Computed values

BaAgSn [P-6m2] / DFT (PBEsol) / volume: 30 Å³ per atom
Zn6S3TeSe2 [#5] / DFT-LDA / hole mass (harmonic mean over directions): 0.274 m_e
AlIn4As3Sb2 [#160], (0001)-plane biaxial strain: +1.5% / AM05 / density of states within about 0.2 eV of the Fermi level: 0.044 states/eV per atom
SO3 [P21/c] / optB86b-vdW / computed smallest direct gap: 5.523 eV
Si6CSn2Ge3 [#5], (001)-plane biaxial strain: -1.6% / SevenNet-0 (machine-learned potential) / energy relative to the unstrained cell: 3.461 meV/atom / mean in-plane stress, positive in tension: -1.655 GPa
KAuF6 [R-3m] / DFT (PBEsol) (remark: without LO-TO splitting) / top optical phonon: 615 cm⁻¹
CoSnF6 [R-3] / HSE06 hybrid DFT / energy of formation: -2.6 eV per atom
Al3Ga2As3Sb2 [#44] / DFT (PBEsol) / volume: 25 Å³ per atom
Hf4Nb4MgIn [Cmmm] / DFT (PBEsol) / density of states within about 0.2 eV of the Fermi level: 0.908 states/eV per atom / shear modulus (Hill average): 48.72 GPa / Young's modulus (Hill average): 128.0 GPa / Poisson's ratio (Hill average): 0.314 / longitudinal speed of sound in a polycrystal: 4.176 km/s / transverse speed of sound in a polycrystal: 2.177 km/s
SnMgSeO6 [#149] / r²SCAN+D3(BJ) / static permittivity: 11
barium aluminum tantalate [#123] / MACE-MPA-0 (machine-learned potential) / energy of formation: -3.1 eV per atom
CoNi3 [I4/mmm] / DFT (PBEsol) / longitudinal speed of sound in a polycrystal: 6.453 km/s / transverse speed of sound in a polycrystal: 3.544 km/s / elastic Debye temperature: 539.0 K
InScN2 [#10] / r2SCAN meta-GGA / density: 6.490 g/cm³ / mean distance to the nearest neighbour: 2.267 Å / lattice constant a: 5.577 Å / lattice constant b: 3.250 Å / lattice constant c: 7.955 Å / β of the conventional cell: 90.65 °
La3P2O [#71] / DFT (PBEsol) / volume: 23 Å³ per atom
RuTaAs [#216] / LAK / mean electron mass: 0.22 electron masses
wurtzite MgTe [P63mc], -1.5% biaxial strain in the (0001) plane / DFT (PBEsol) / lowest optical phonon at the zone centre (negative if imaginary): 34.53 cm⁻¹ / mean lattice thermal conductivity at 300 K: 7.308 W/(m K) / lattice thermal conductivity across the c axis at 300 K: 6.805 W/(m K) / lattice thermal conductivity along the c axis at 300 K: 8.316 W/(m K) / mean lattice thermal conductivity at 300 K with a single isotope of each element: 7.505 W/(m K)
Mo2V [#63] / DFT (PBEsol) / bulk modulus: 256 GPa
Cd4HgSTe4 [#160], at the lattice parameters of HgZn4STe4 / HSE06 hybrid DFT / computed smallest direct gap: 0.809 eV
ScMo5 [C2/m], -1.5% biaxial strain in the (001) plane / r2SCAN meta-GGA / computed band gap: 0.0 eV
CaNi2Si2N [I4/mmm] / DFT-LDA (remark: doubtful: it includes the strain energy of another functional's geometry) / energy of formation: -0.9 eV per atom
BaGa2Se2Te2 [Cccm] / PET-OMAD-S (machine-learned potential) / lowest optical phonon at the zone centre (negative if imaginary): 29.33 cm⁻¹ / mean lattice thermal conductivity at 300 K: 1.221 W/(m K) / mean lattice thermal conductivity at 300 K with a single isotope of each element: 1.233 W/(m K)
KCsSe [#129] / PET-OMAD-S (machine-learned potential) / bulk modulus: 15 GPa
TiReSn2S8 [C2/m], on the lattice of ZrReSn2S8 / HSEsol+SOC / computed band gap: 0.0 eV
Cu2BaO3 [#65] / HSE06 hybrid DFT / shear modulus (Hill average): 44.02 GPa / Young's modulus (Hill average): 114.1 GPa / Poisson's ratio (Hill average): 0.296 / longitudinal speed of sound in a polycrystal: 5.132 km/s / transverse speed of sound in a polycrystal: 2.761 km/s / elastic Debye temperature: 372.4 K
IrCa2B [#160] / SevenNet-l3i5 (machine-learned potential) / lowest optical phonon at the zone centre (negative if imaginary): 117.4 cm⁻¹
GeSi2 [#164], P = 0.5 GPa / r2SCAN meta-GGA / change in volume: -0.552 %
Al2NiMo [#225], (001)-plane biaxial strain: +3% / r2SCAN meta-GGA / density of states within about 0.2 eV of the Fermi level: 0.844 states/eV per atom / mean Fermi velocity: 3.681 10⁵ m/s / Drude plasma energy (mean over directions): 5.416 eV / Drude plasma energy (in the basal plane): 5.567 eV / Drude plasma energy (along c): 5.099 eV / resistivity times mean free path, ρλ (mean over directions): 7.352 10⁻¹⁶ Ω m²
AuRbF6 [#148] / SevenNet-0+D3(BJ) (machine-learned potential) / shear modulus (Hill average): 6.99 GPa / Young's modulus (Hill average): 18.53 GPa / elastic constant C11: 32.16 GPa / elastic constant C12: 15.94 GPa / elastic constant C13: 8.07 GPa / elastic constant C33: 31.66 GPa
NiPd4 [#71], at the lattice parameters of Rh4Ni / DFT (PBEsol) / lowest optical phonon at the zone centre (negative if imaginary): 79.62 cm⁻¹
Cu2ScYO2Se2 [#99] / r2SCAN meta-GGA / lattice constant a: 3.777 Å / lattice constant c: 8.739 Å / density: 6.005 g/cm³ / mean distance to the nearest neighbour: 2.311 Å
NbBi2KO6 [#12] / HSE06 hybrid DFT / computed band gap: 4.1 eV
Cd2Mg4TeSe5 [#1], +2% [001] uniaxial strain, lateral dimensions fixed / DFT (PBEsol) / energy relative to the unstrained cell: 2.425 meV/atom / uniaxial stress, positive in tension: 1.386 GPa